{"compound": "amorphous SiO2 with 4.1×10¹⁴ OH/cm²", "system": "tricarbonyl(trimethylenemethane)ruthenium adsorbed on a full inhibitor layer of CF3COOH (bound by CF3COOH + OH* → C2O2F3* + H2O; 3.4 per nm²), 1.45 nm² cell", "method": "transition-state theory on ωB97M-V//r2SCAN+rVV10", "remark": "not checked against measurements; one patch of a glass that a learned potential made; the slab has a lower form; with estimated vibrations", "Arrhenius activation energy of molecular desorption (250 °C) [eV]": 0.51, "log10 of the rate constant of molecular desorption in s⁻¹ (150 °C)": 11.5, "log10 of the rate constant of molecular desorption in s⁻¹ (250 °C)": 12.7}
{"compound": "bare Mo(110)", "system": "bis(tert-butylimido)bis(dimethylamido)molybdenum adsorbed on a full inhibitor layer of acetic acid (bound by AcOH → C2H3O* + O* + ½ H2; 3.9 per nm²), less one molecule per cell,, 1.54 nm² cell", "method": "transition-state theory on rev-vdW-DF2//r2SCAN+rVV10", "remark": "not checked against measurements; with estimated vibrations", "Arrhenius activation energy of molecular desorption (250 °C) [eV]": 0.95, "log10 of the rate constant of molecular desorption in s⁻¹ (150 °C)": 8.4, "log10 of the rate constant of molecular desorption in s⁻¹ (250 °C)": 10.6, "log10 of the rate constant of molecular desorption in s⁻¹ (350 °C)": 12.0}
{"compound": "amorphous HfO2 with 6.7×10¹⁴ OH/cm²", "system": "C6H6 adsorbed, 1.19 nm² cell", "method": "transition-state theory on ωB97M-V//r2SCAN+rVV10", "remark": "not checked against measurements; one patch of a glass that a learned potential made", "Arrhenius activation energy of molecular desorption (250 °C) [eV]": 0.66, "log10 of the rate constant of molecular desorption in s⁻¹ (150 °C)": 7.2, "log10 of the rate constant of molecular desorption in s⁻¹ (250 °C)": 8.8, "log10 of the rate constant of molecular desorption in s⁻¹ (350 °C)": 9.8, "log10 of the rate constant of molecular desorption in s⁻¹ (450 °C)": 10.5}
{"compound": "bare W(110)", "system": "bis(cyclopentadienyl)dimethylhafnium adsorbed on a full inhibitor layer of aniline (bound by aniline → C6H6N* + ½ H2; 2.0 per nm²), less one molecule per cell,, 1.48 nm² cell", "method": "transition-state theory on r2SCAN+rVV10", "remark": "not checked against measurements; with estimated vibrations", "Arrhenius activation energy of molecular desorption (250 °C) [eV]": 2.01, "log10 of the prefactor of molecular desorption in s⁻¹ (250 °C)": 20.3, "log10 of the rate constant of molecular desorption in s⁻¹ (150 °C)": -3.6, "log10 of the rate constant of molecular desorption in s⁻¹ (250 °C)": 1.0, "log10 of the rate constant of molecular desorption in s⁻¹ (350 °C)": 4.1}
{"compound": "amorphous Al2O3 with 7.2×10¹⁴ OH/cm²", "system": "MoO2Cl2 adsorbed on a full inhibitor layer of CF3C2H4SH (bound by CF3C2H4SH + OH* → C3H4SF3* + H2O; 2.7 per nm²), 1.11 nm² cell", "method": "transition-state theory on ωB97M-V//r2SCAN+rVV10", "remark": "not checked against measurements; one patch of a glass that a learned potential made; the slab has a lower form; with estimated vibrations", "Arrhenius activation energy of molecular desorption (400 °C) [eV]": 1.20, "log10 of the rate constant of molecular desorption in s⁻¹ (250 °C)": 5.7, "log10 of the rate constant of molecular desorption in s⁻¹ (400 °C)": 8.3, "log10 of the rate constant of molecular desorption in s⁻¹ (550 °C)": 9.9}
{"compound": "bare TiN(100)", "system": "MoCl5 adsorbed on a full inhibitor layer of 3-hexyne (bound by hexyne → C6H9* + ½ H2; 2.8 per nm²), 1.78 nm² cell", "method": "transition-state theory on rev-vdW-DF2//r2SCAN+rVV10", "remark": "not checked against measurements; with estimated vibrations", "Arrhenius activation energy of molecular desorption (400 °C) [eV]": 1.89, "log10 of the rate constant of molecular desorption in s⁻¹ (250 °C)": 1.0, "log10 of the rate constant of molecular desorption in s⁻¹ (400 °C)": 5.1, "log10 of the rate constant of molecular desorption in s⁻¹ (550 °C)": 7.7}
{"compound": "amorphous Si3N4 with 4.3 NH2 and 4.3 NH per nm²", "system": "bis(ethylcyclopentadienyl)ruthenium adsorbed on a full inhibitor layer of benzoic acid (bound by PhCOOH + NH2* → C7H5O2* + NH3; 4.3 per nm²), less one molecule per cell,, 1.16 nm² cell", "method": "transition-state theory on r2SCAN+rVV10", "remark": "not checked against measurements; one patch of a glass that a learned potential made; the slab has a lower form; with estimated vibrations", "Arrhenius activation energy of molecular desorption (250 °C) [eV]": 0.73, "log10 of the prefactor of molecular desorption in s⁻¹ (250 °C)": 18.2, "log10 of the rate constant of molecular desorption in s⁻¹ (150 °C)": 9.5, "log10 of the rate constant of molecular desorption in s⁻¹ (250 °C)": 11.2, "log10 of the rate constant of molecular desorption in s⁻¹ (350 °C)": 12.3}
{"compound": "bare Ru(0001)", "system": "bis(ethylcyclopentadienyl)ruthenium adsorbed on a full inhibitor layer of benzenethiol (bound by PhSH → C6H5* + S* + ½ H2; 1.9 per nm²), less one molecule per cell,, 1.57 nm² cell", "method": "transition-state theory on r2SCAN+rVV10", "remark": "not checked against measurements; the inhibitors move aside, over an unknown barrier; with estimated vibrations", "Arrhenius activation energy of molecular desorption (250 °C) [eV]": 1.89, "log10 of the prefactor of molecular desorption in s⁻¹ (250 °C)": 18.5, "log10 of the rate constant of molecular desorption in s⁻¹ (150 °C)": -4.1, "log10 of the rate constant of molecular desorption in s⁻¹ (250 °C)": 0.3, "log10 of the rate constant of molecular desorption in s⁻¹ (350 °C)": 3.2}